Relaxed structures from a DFT study of an SnS-type monolayer of SiGeS2 (Si and S above, Ge and S below)

They can include metastable forms, forms that only their symmetry keeps from distorting, and reference structures, such as a clean host or a free molecule. Many lattices were held, and may come from another functional.

A free-standing sheet (1 Ge, 2 S and 1 Si atoms), relaxed in r2SCAN+rVV10 with the lattice free:
4
Lattice="4.6939 0 0 0 3.4152 0 0 0 17" pbc="T T F"
Ge 2.955 1.708 7.219
S 4.575 0 7.581
S 2.112 1.708 9.494
Si 0.6 0 9.78

A free-standing sheet (1 Ge, 2 S and 1 Si atoms), relaxed in r2SCAN+rVV10:
4
Lattice="4.6939 0 0 0 3.4152 0 0 0 17" pbc="T T F"
S 0.213 0 7.404
Ge 2.56 1.708 7.428
Si 0.213 0 9.559
S 2.56 1.708 9.685

A free-standing sheet (1 Ge, 2 S and 1 Si atoms), relaxed in r2SCAN+rVV10:
4
Lattice="4.6939 0 0 0 3.4152 0 0 0 17" pbc="T T F"
Ge 2.955 1.708 7.201
S 4.576 0 7.558
S 2.112 1.708 9.475
Si 0.599 0 9.758

A free-standing sheet (1 Ge, 2 S and 1 Si atoms), relaxed in r2SCAN+rVV10:
4
Lattice="4.6939 0 0 0 3.4152 0 0 0 17" pbc="T T F"
Ge 1.885 1.708 7.133
S 0.262 0 7.608
S 2.474 1.708 9.474
Si 0.927 0 9.862

A free-standing sheet (1 Ge, 2 S and 1 Si atoms), relaxed in r2SCAN+rVV10:
4
Lattice="4.6939 0 0 0 3.4152 0 0 0 17" pbc="T T F"
S 1.303 0 7.083
Ge 2.817 1.708 8.041
Si 0.117 0 8.939
S 1.31 1.708 9.937

A free-standing sheet (1 Ge, 2 S and 1 Si atoms), relaxed in r2SCAN+rVV10 with the lattice free:
4
Lattice="3.815 0 0 0 3.815 0 0 0 17" pbc="T T F"
Ge 2.081 1.907 7.334
S 0.173 0 7.421
Si 0.173 0 9.659
S 2.081 1.907 9.662

A free-standing sheet (1 Ge, 2 S and 1 Si atoms), relaxed in r2SCAN+rVV10 with the lattice free:
4
Lattice="3.8666 0.0121 0 0.0121 3.8666 0 0 0 17" pbc="T T F"
Ge 2.227 2.052 7.292
S 0.088 3.767 7.464
S 1.96 1.785 9.618
Si 0.318 0.143 9.702

A free-standing sheet (1 Ge, 2 S and 1 Si atoms), relaxed in r2SCAN+rVV10:
4
Lattice="4.6939 0 0 0 3.4152 0 0 0 17" pbc="T T F"
Ge 2.56 1.874 7.415
S 0.213 3.302 7.45
Si 0.213 0.271 9.586
S 2.56 1.384 9.624

A free-standing sheet (1 Ge, 2 S and 1 Si atoms), relaxed in r2SCAN+rVV10 while held at one point of the path of reversal:
4
Lattice="4.6939 0 0 0 3.4152 0 0 0 17" pbc="T T F"
Ge 1.866 1.707 7.11
S 0.26 0 7.601
S 2.488 1.708 9.449
Si 0.933 3.415 9.848

A free-standing sheet (1 Ge, 2 S and 1 Si atoms), relaxed in r2SCAN+rVV10:
4
Lattice="4.6939 0 0 0 3.4152 0 0 0 17" pbc="T T F"
Ge 2.166 1.708 7.22
S 0.546 0 7.581
S 3.009 1.708 9.495
Si 4.521 0 9.78

A free-standing sheet (1 Ge, 2 S and 1 Si atoms), relaxed in r2SCAN with the lattice free:
4
Lattice="4.7728 0 0 0 3.419 0 0 0 17" pbc="T T F"
Ge 3.02 1.709 7.204
S 4.638 0 7.57
S 2.132 1.709 9.466
Si 0.623 0 9.76

A free-standing sheet (1 Ge, 2 S and 1 Si atoms), relaxed in r2SCAN:
4
Lattice="4.7728 0 0 0 3.419 0 0 0 17" pbc="T T F"
S 0.217 0 7.403
Ge 2.603 1.709 7.441
Si 0.217 0 9.55
S 2.603 1.709 9.678

A free-standing sheet (1 Ge, 2 S and 1 Si atoms), relaxed in r2SCAN:
4
Lattice="4.7728 0 0 0 3.419 0 0 0 17" pbc="T T F"
Ge 3.021 1.71 7.202
S 4.638 0 7.567
S 2.131 1.71 9.464
Si 0.623 0 9.757

A free-standing sheet (1 Ge, 2 S and 1 Si atoms), relaxed in r2SCAN:
4
Lattice="4.7728 0 0 0 3.419 0 0 0 17" pbc="T T F"
Ge 1.906 1.709 7.133
S 0.286 0 7.602
S 2.497 1.709 9.478
Si 0.952 0 9.859

A free-standing sheet (1 Ge, 2 S and 1 Si atoms), relaxed in r2SCAN:
4
Lattice="4.7728 0 0 0 3.419 0 0 0 17" pbc="T T F"
S 1.325 0 7.087
Ge 2.848 1.709 8.034
Si 0.135 0 8.944
S 1.333 1.709 9.934

A free-standing sheet (1 Ge, 2 S and 1 Si atoms), relaxed in r2SCAN with the lattice free:
4
Lattice="3.83 0 0 0 3.83 0 0 0 17" pbc="T T F"
Ge 2.089 1.915 7.335
S 0.174 0 7.42
Si 0.174 0 9.656
S 2.089 1.915 9.661

A free-standing sheet (1 Ge, 2 S and 1 Si atoms), relaxed in r2SCAN with the lattice free:
4
Lattice="3.8878 0.0123 0 0.0123 3.8878 0 0 0 17" pbc="T T F"
Ge 2.245 2.069 7.293
S 0.085 3.784 7.464
S 1.965 1.788 9.615
Si 0.325 0.149 9.7

A free-standing sheet (1 Ge, 2 S and 1 Si atoms), relaxed in r2SCAN:
4
Lattice="4.7728 0 0 0 3.419 0 0 0 17" pbc="T T F"
Ge 2.603 1.92 7.431
S 0.217 3.285 7.457
Si 0.217 0.297 9.572
S 2.603 1.337 9.612

A free-standing sheet (1 Ge, 2 S and 1 Si atoms), relaxed in r2SCAN while held at one point of the path of reversal:
4
Lattice="4.7728 0 0 0 3.419 0 0 0 17" pbc="T T F"
Ge 1.887 1.709 7.111
S 0.284 0 7.597
S 2.512 1.71 9.454
Si 0.958 3.418 9.847

A free-standing sheet (1 Ge, 2 S and 1 Si atoms), relaxed in r2SCAN:
4
Lattice="4.7728 0 0 0 3.419 0 0 0 17" pbc="T T F"
Ge 2.186 1.709 7.22
S 0.569 0 7.589
S 3.075 1.709 9.483
Si 4.583 0 9.779

A free-standing sheet (1 Ge, 2 S and 1 Si atoms), relaxed in PBEsol with the lattice free:
4
Lattice="4.444 0 0 0 3.4408 0 0 0 17" pbc="T T F"
Ge 2.734 1.72 7.232
S 4.396 0 7.499
S 2.058 1.72 9.542
Si 0.508 0 9.727

A free-standing sheet (1 Ge, 2 S and 1 Si atoms), relaxed in PBEsol:
4
Lattice="4.444 0 0 0 3.4408 0 0 0 17" pbc="T T F"
S 0.202 0 7.377
Ge 2.424 1.72 7.415
Si 0.202 0 9.57
S 2.424 1.72 9.719

A free-standing sheet (1 Ge, 2 S and 1 Si atoms), relaxed in PBEsol:
4
Lattice="4.444 0 0 0 3.4408 0 0 0 17" pbc="T T F"
Ge 2.734 1.72 7.231
S 4.396 0 7.499
S 2.058 1.72 9.541
Si 0.508 0 9.727

A free-standing sheet (1 Ge, 2 S and 1 Si atoms), relaxed in PBEsol:
4
Lattice="4.444 0 0 0 3.4408 0 0 0 17" pbc="T T F"
Ge 1.931 1.72 7.202
S 0.234 0 7.522
S 2.345 1.72 9.563
Si 0.741 0 9.794

A free-standing sheet (1 Ge, 2 S and 1 Si atoms), relaxed in PBEsol:
4
Lattice="4.444 0 0 0 3.4408 0 0 0 17" pbc="T T F"
S 1.233 0 7.058
Ge 2.698 1.72 8.054
Si 0.077 0 8.931
S 1.244 1.72 9.956

A free-standing sheet (1 Ge, 2 S and 1 Si atoms), relaxed in PBEsol with the lattice free:
4
Lattice="3.7701 0 0 0 3.7701 0 0 0 17" pbc="T T F"
S 0.171 0 7.381
Ge 2.056 1.885 7.365
Si 0.171 0 9.631
S 2.056 1.885 9.705

A free-standing sheet (1 Ge, 2 S and 1 Si atoms), relaxed in PBEsol with the lattice free:
4
Lattice="3.7968 0.0087 0 0.0087 3.7968 0 0 0 17" pbc="T T F"
Ge 2.144 1.972 7.347
S 0.115 3.731 7.396
Si 0.282 0.11 9.649
S 1.963 1.791 9.69

A free-standing sheet (1 Ge, 2 S and 1 Si atoms), relaxed in PBEsol:
4
Lattice="4.444 0 0 0 3.4408 0 0 0 17" pbc="T T F"
Ge 2.424 1.74 7.412
S 0.202 3.416 7.386
Si 0.202 0.171 9.579
S 2.424 1.555 9.705

A free-standing sheet (1 Ge, 2 S and 1 Si atoms), relaxed in PBEsol while held at one point of the path of reversal:
4
Lattice="4.444 0 0 0 3.4408 0 0 0 17" pbc="T T F"
Ge 1.906 1.72 7.174
S 0.229 0 7.519
S 2.365 1.721 9.531
Si 0.751 3.44 9.785

A free-standing sheet (1 Ge, 2 S and 1 Si atoms), relaxed in PBEsol:
4
Lattice="4.444 0 0 0 3.4408 0 0 0 17" pbc="T T F"
Ge 2.114 1.72 7.252
S 0.452 0 7.519
S 2.79 1.72 9.562
Si 4.34 0 9.748

A free-standing sheet (1 Ge, 2 S and 1 Si atoms), relaxed in LDA with the lattice free:
4
Lattice="4.3154 0 0 0 3.4413 0 0 0 17" pbc="T T F"
Ge 2.634 1.721 7.238
S 4.286 0 7.493
S 2.019 1.721 9.549
Si 0.475 0 9.72

A free-standing sheet (1 Ge, 2 S and 1 Si atoms), relaxed in LDA:
4
Lattice="4.3154 0 0 0 3.4413 0 0 0 17" pbc="T T F"
S 0.196 0 7.387
Ge 2.354 1.721 7.403
Si 0.196 0 9.584
S 2.354 1.721 9.709

A free-standing sheet (1 Ge, 2 S and 1 Si atoms), relaxed in LDA:
4
Lattice="4.3154 0 0 0 3.4413 0 0 0 17" pbc="T T F"
Ge 2.635 1.721 7.238
S 4.286 0 7.493
S 2.019 1.721 9.549
Si 0.475 0 9.721

A free-standing sheet (1 Ge, 2 S and 1 Si atoms), relaxed in LDA:
4
Lattice="4.3154 0 0 0 3.4413 0 0 0 17" pbc="T T F"
Ge 1.918 1.721 7.218
S 0.212 0 7.519
S 2.289 1.721 9.566
Si 0.681 0 9.78

A free-standing sheet (1 Ge, 2 S and 1 Si atoms), relaxed in LDA:
4
Lattice="4.3154 0 0 0 3.4413 0 0 0 17" pbc="T T F"
S 1.192 0 7.061
Ge 2.631 1.721 8.047
Si 0.061 0 8.939
S 1.217 1.721 9.953

A free-standing sheet (1 Ge, 2 S and 1 Si atoms), relaxed in LDA with the lattice free:
4
Lattice="3.7419 0 0 0 3.7419 0 0 0 17" pbc="T T F"
S 0.17 0 7.388
Ge 2.041 1.871 7.366
Si 0.17 0 9.632
S 2.041 1.871 9.698

A free-standing sheet (1 Ge, 2 S and 1 Si atoms), relaxed in LDA with the lattice free:
4
Lattice="3.7653 0.0075 0 0.0075 3.7653 0 0 0 17" pbc="T T F"
Ge 2.126 1.955 7.348
S 0.114 3.701 7.403
Si 0.276 0.105 9.649
S 1.95 1.779 9.683

A free-standing sheet (1 Ge, 2 S and 1 Si atoms), relaxed in LDA:
4
Lattice="4.3154 0 0 0 3.4413 0 0 0 17" pbc="T T F"
Ge 2.354 1.745 7.402
S 0.196 3.421 7.389
Si 0.196 0.081 9.586
S 2.354 1.635 9.707

A free-standing sheet (1 Ge, 2 S and 1 Si atoms), relaxed in LDA while held at one point of the path of reversal:
4
Lattice="4.3154 0 0 0 3.4413 0 0 0 17" pbc="T T F"
Ge 1.892 1.72 7.187
S 0.208 0 7.516
S 2.308 1.722 9.531
Si 0.692 3.44 9.771

A free-standing sheet (1 Ge, 2 S and 1 Si atoms), relaxed in LDA:
4
Lattice="4.3154 0 0 0 3.4413 0 0 0 17" pbc="T T F"
Ge 2.073 1.721 7.259
S 0.421 0 7.514
S 2.688 1.721 9.57
Si 4.232 0 9.741

A free-standing sheet (4 Ge, 8 S and 4 Si atoms), loosely relaxed in r2SCAN+rVV10:
16
Lattice="9.3879 0 0 0 6.8304 0 0 0 17" pbc="T T F"
S 4.207 3.333 6.865
S 8.901 6.753 6.852
Ge 7.756 2.291 7.037
Ge 3.074 5.683 7.037
S 0.546 3.21 7.555
S 5.249 6.614 7.561
Ge 1.493 1.027 7.969
Ge 6.193 4.441 7.999
Si 8.913 0.165 8.99
Si 4.218 3.576 9.003
S 7.366 1.663 9.41
S 2.671 5.075 9.413
Si 5.475 0.316 9.805
Si 0.771 3.729 9.799
S 3.889 1.869 10.181
S 8.574 5.288 10.167

A free-standing sheet (4 Ge, 8 S and 4 Si atoms), loosely relaxed in r2SCAN+rVV10:
16
Lattice="9.3879 0 0 0 6.8304 0 0 0 17" pbc="T T F"
S 1.054 0.056 6.909
S 5.749 3.47 6.909
Ge 2.783 1.578 7.371
Ge 7.476 4.993 7.373
S 9.056 3.231 7.908
S 4.362 6.645 7.907
Ge 7.769 1.195 8.127
Ge 3.075 4.61 8.126
Si 0.589 0.228 9
Si 5.282 3.643 8.999
S 2.001 1.791 9.737
S 6.693 5.206 9.738
S 6.239 1.911 10.019
S 1.546 5.326 10.019
Si 0.242 3.359 10.081
Si 4.934 6.774 10.08
